DFT results

compound & method & remark & result \\
\hline
transformation of surface-bound Ta(NH$_2$)Cl$_3$ into surface-bound Ta(HCl)(NH)Cl$_2$ on the nitrogen-terminated (10$\bar{1}$1) face of epsilon-TaN & rev-vdW-DF2 & - & transition-state N–H bond length for the bond being broken 1.74 Å; length of the forming Cl-H bond in the transition state 1.37 Å; magnitude of the imaginary frequency at the transition state in the rigid-slab approximation 123 cm^-1; net charge on the adsorbate at the saddle point (Bader partitioning) -0.44 e; ZPE correction to the forward barrier -0.18 eV \\
CH$_2$NH$_2$* → CH$_2$NH* + H* on C49 TiSi$_2$(021) (Si-terminated, a < c < b setting) & rev-vdW-DF2 & the surface itself rearranges & transition-state N–H bond length for the bond being broken 1.41 Å; magnitude of the imaginary frequency at the transition state in the rigid-slab approximation 1282 cm^-1; net charge on the adsorbate at the saddle point (Bader partitioning) -1.02 e; ZPE correction to the forward barrier -0.20 eV \\
the reaction CH3CH(CH3)O* + NH3* → CH3CH(CH3)OH* + NH2* on N/Ti-terminated TiN(100) & rev-vdW-DF2 & the saddle has no imaginary mode on a rigid slab & transition-state N–H bond length for the bond being broken 1.63 Å; length of the forming O-H bond in the transition state 1.08 Å; net charge on the adsorbate at the saddle point (Bader partitioning) -0.68 e; ZPE correction to the forward barrier -0.07 eV \\
NH$_3$* dissociation to NH$_2$* + H* at the (111) surface of molybdenum & rev-vdW-DF2 & - & transition-state N–H bond length for the bond being broken 1.39 Å; magnitude of the imaginary frequency at the transition state in the rigid-slab approximation 1304 cm^-1; net charge on the adsorbate at the saddle point (Bader partitioning) -0.38 e; ZPE correction to the forward barrier -0.18 eV \\
dissociation of adsorbed CNH into CN* and H* on Al-terminated Al$_3$Ti(110) & rev-vdW-DF2 & - & transition-state N–H bond length for the bond being broken 1.56 Å; magnitude of the imaginary frequency at the transition state in the rigid-slab approximation 1131 cm^-1; net charge on the adsorbate at the saddle point (Bader partitioning) -2.62 e; ZPE correction to the forward barrier -0.19 eV \\
bond cleavage in Mo(NH$_3$)(PF$_3$)* yielding Mo(NH$_2$)(PF$_3$)* and H* on the Mo/N-terminated (001) facet of β-phase Mo$_2$N & rev-vdW-DF2 & - & transition-state N–H bond length for the bond being broken 1.39 Å; magnitude of the imaginary frequency at the transition state in the rigid-slab approximation 1190 cm^-1; net charge on the adsorbate at the saddle point (Bader partitioning) -0.32 e; ZPE correction to the forward barrier -0.18 eV \\